The Be–Mn complex (Be_{Ga}–Mn_{Ga}) in α-GaN (charge -1, spin 2, about Cs symmetry, nucleus: Ga with 4 N at 1.93 to 1.95 Å, 3.19 Å from the atom with the most spin, mean of 2 alike) was studied in HSE06, where its ⁶⁹Ga quadrupole coupling constant equals -5.96 MHz, its EFG asymmetry (V_xx − V_yy)/V_zz equals 0.41, its N↑ − N↓ in the atom's Voronoi cell equals 0.009 electrons, its s contribution to the site's PAW-sphere spin magnetisation equals 0.002 electrons, its l = 1 component of the spin population in the atom's PAW sphere equals 0.003 electrons and its d-orbital spin population in the atom's PAW sphere equals 0.003 electrons.